Calculations on the reaction O-H* + Ru(EtCp)2 → O-Ru(EtCp)* + EtCpH (Ru(EtCp)2 = bis(ethylcyclopentadienyl)ruthenium) at a full inhibitor layer of CF3COOH (bound by CF3COOH + OH* → C2O2F3* + H2O; 3.4 per nm²), less one molecule per cell, on amorphous SiO2 with 4.1 OH per nm² (1.45 nm² cell, gas at 10 Pa) with transition-state theory on optB88-vdW//r²SCAN+rVV10 (remark: not checked against measurements; an unconfirmed saddle; one patch of a glass that a learned potential made; the separated products may be too high; the slab has a lower form; with estimated vibrations) yield a log10 of net reaction events per site per second at 150 °C, disregarding competing reactions of -20.1, a log10 of net reaction events per site per second at 250 °C, disregarding competing reactions of -16.9 and a log10 of net reaction events per site per second at 350 °C, disregarding competing reactions of -14.7.